Simulation summary

## CH₃C(CH)O/Ru(0001)
rev-vdW-DF2 results
net Bader charge on the adsorbate: -0.59 e
work function change on adsorption (one adsorbate per 1.02 nm²): -0.67 eV
highest harmonic wavenumber of the adsorbate: 3057 cm-1

## CH2CH2I adsorbed on Mo(110) precovered with 2.7 CH2CHCH2 per nm², 1.12 nm² cell
rev-vdW-DF2 results
net Bader charge on the adsorbate: -0.67 e
work function change on adsorption: 0.63 eV
highest harmonic wavenumber of the adsorbate: 3106 cm-1